[DFT-PBEsol] cubic TiSiO4 [F-43m]: average electron effective mass = 3.57 m0
[DFT-PBE] trigonal AlScN2 [P3m1], in the unit cell of InAlN2 (remark: doubtful): average electron effective mass = 0.89 m0
[DFT-PBE] rhombohedral Cd3Mg2S4Se [R3m]: average electron effective mass = 0.17 m0
[BLYP] InYN2 [R3m]: average electron effective mass = 0.13 m0
[DFT-PBE] ZnAl2P2I2 [C2], -2% biaxial strain in the (001) plane: average electron effective mass = 0.48 m0
[DFT-r2SCAN] 15R-SiC [R3m], +1% biaxial strain in the (0001) plane, other dimensions held: average electron effective mass = 0.35 m0; vs measured: unstrained SiC (15R, R3m): electron mass = 1 m_e
[DFT-PBEsol] monoclinic HfO2 [P21/c]: average electron effective mass = 1.40 m0
[DFT-PBEsol] AlGaMgO4 [R3m], at 3 GPa: average electron effective mass = 0.31 m0
[LDA (VWN)] rhombohedral InLiO2 [R-3m]: average electron effective mass = 0.33 m0
[DFT (LDA)] monoclinic SnSiO4 [C2/m], ε_biax = +2% in the (100) plane: average electron effective mass = 0.53 m0
[DFT-PBE] BiSbSeTe2, sheet, +1.6% uniaxial strain in its plane, at right angles to a shortest lattice vector: average electron effective mass = 0.10 m0
[DFT-PBEsol] aktashite (Hg3Cu6As4S12): average electron effective mass = 0.09 m0
[DFT-PBE] monoclinic Li6F5Br [P2/m], pressure: 2 GPa: average electron effective mass = 0.76 m0
[GFN1-xTB (tight binding)] hexagonal WMoS4 [P-6m2], ε_biax = -0.8% in the (0001) plane (remark: doubtful: it relaxed to a cell whose proportions differ from the given one's by over 8%): average electron effective mass = 0.90 m0
[revTPSS] monoclinic Mg2GeSiN4 [P21]: average electron effective mass = 0.30 m0
[DFT-PBEsol] geikielite (MgTiO3) [R-3], -3% uniaxial strain along [11-20], other dimensions held (remark: doubtful: the k-points may have missed a band edge, or a crossing of bands): average electron effective mass = 3.53 m0
[DFT-PBEsol] hexagonal GaInY2O6 [P-6m2], ε_biax = +1% in the (0001) plane: average electron effective mass = 0.37 m0
[DFT-PBEsol] tetragonal NbTaLi2O6 [P4/m], pressure: 20 GPa: average electron effective mass = 0.45 m0
[DFT-PBE] orthorhombic SnGe2O6 [C222]: average electron effective mass = 0.38 m0
[DFT-PBE] tetragonal AgLi4F5 [I4/mmm]: average electron effective mass = 0.89 m0
[DFT-PBEsol] orthorhombic Ti2HfBa3O9 [Amm2], ε_[001] = +2.4%, uniaxial: average electron effective mass = 0.81 m0
[DFT-r2SCAN] orthorhombic HfLaNO2 [Pmma]: average electron effective mass = 0.58 m0
[DFT-PBE] Tl2As2SnS6 [P-3], -2.4% biaxial strain in the (0001) plane: average electron effective mass = 0.46 m0
[DFT-r2SCAN] tetragonal PbK4Te3 [I4/mcm]: average electron effective mass = 0.15 m0
[PBE+D3] trigonal ZnHgCd2S4 [P3m1], P3m1 atomic arrangement with 30% mixed pairs: average electron effective mass = 0.09 m0
[DFT-PBE] monoclinic KPS3 [C2/m] (remark: doubtful): average electron effective mass = 1.80 m0
[rev-vdW-DF2] SnSi2O6 [C2], on the lattice of GeSi2O6: average electron effective mass = 0.51 m0
[rSCAN] hexagonal B2NP [P-6m2], pressure: 6 GPa: average electron effective mass = 0.11 m0
[TPSS] triclinic HfIn8SiO16 [P-1], pressure: 6 GPa: average electron effective mass = 0.24 m0
[DFT-PBE] FeAsS [P21/c], +4.5% shear strain between [100] and [010]: average electron effective mass = 2.84 m0
[DFT-r2SCAN] trigonal AlGaN2 [P3m1]: average electron effective mass = 0.25 m0
[DFT-PBE] TiO2-B, ε_[001] = +2.4%, uniaxial: average electron effective mass = 1.80 m0; vs measured: unstrained TiO2 (anatase, I41/amd): electron mass = 1 m_e (single crystal)